Simulation summary

SrCdSCl2 (P2/m, No. 10) / r²SCAN+rVV10 / heat of formation -1.91 eV/atom
Li2InBS4 (Aem2, No. 39) / PBEsol / atomic volume 18.6 Å³ per atom
C16H6S6 (C2/c, No. 15), under 1 GPa pressure / DD-r²SCANH / calculated minimum vertical band gap 2.774 eV
VFePdNi (P2/m, No. 10) / r²SCAN (remark: doubtful) / atomic volume 12.9 Å³ per atom